Calculated properties

* Cu1 Sc3 Si2 (Pnma): DFT-r2SCAN bulk elastic modulus 93 GPa
* D019 ZrNi3: DFT-r2SCAN bulk elastic modulus 188 GPa
* Mo1 O4 Zn1 (P-1): DFT-r2SCAN bulk elastic modulus 73 GPa
* hexagonal delafossite CuScO2: DFT-r2SCAN bulk elastic modulus 150 GPa
* Ca2 O8 Pt3 (R-3m): DFT-r2SCAN bulk elastic modulus 133 GPa
* Cd4OS3 (Pmn21): DFT-r2SCAN bulk elastic modulus 69 GPa
* CdSc2O4 (Pnma): DFT-r2SCAN bulk elastic modulus 154 GPa
* CuIn3Sb2Te2 (P-4m2): DFT-r2SCAN bulk elastic modulus 45 GPa